Simulation summary

We ran r2SCAN+rVV10 on the (10$\bar{1}$0) face of hcp elemental cadmium in P6$_{3}$/mmc and found that its work function φ is 4.1 eV. In experiments on Cd (A3, P63/mmc), the work function is 4.1 eV.
We ran DFT-r2SCAN on the (001) surface of LiSc4Pt3 in I4/mmm and found that its work function φ is 4.0 eV.
When the (10$\bar{1}$1) face of Ho-Tl compound Ho$_{5}$Tl$_{4}$ in P6$_{3}$/mcm is calculated with DFT-PBEsol, the work function φ is 3.6 eV.
We ran r2SCAN+rVV10 on the (010) face of Ca$_{7}$Bi$_{3}$O$_{2}$ (calcium bismuth oxide) in Cmmm and found that its work function φ is 2.2 eV.